Simulation summary

| Crystal | Symmetry | System | Functional | Remark | Result |
|---|---|---|---|---|---|
| α-As2Te3 | C2/m | interstitial Ru, with the pure elements as reservoirs | r2SCAN+rVV10 with HSE06 band edges | a lower state may be missing; not checked against measurements | formation energy with the Fermi level at midgap 0.69 eV; favoured charge state with the Fermi energy at the middle of the band gap 2 e |
| fcc Rh asymmetric Σ75 grain boundary (3 -4 0)/(2 -11 10) (52.2°) with interstitial C | - | site ranked 100 of 141 from the most stable by a learned potential, 0.92 solute atoms per nm² | PBEsol | not checked against measurements; it moved off that site as it relaxed | segregation energy vs. lowest-energy bulk site in Rh (E_seg < 0: bound) -0.52 eV |